Simulation summary

the intermediate in the aqueous cleavage of the Si-Cl bond of Si(SiH3)3-Cl (a cluster model of silicon after a halogen's etch) by HF2⁻ (no further explicit waters, etchant at 1 mol/L, associative path; at this point: adduct) was studied in ωB97M-V/SMD//B3LYP-D4, where its WBI of the Si–Cl bond to the leaving group equals 0.30, its q_IAO(central Si) equals 0.44 e, its IAO charge on the leaving Cl equals -0.68 e and its Si-F Wiberg bond order (new bond) equals 0.42.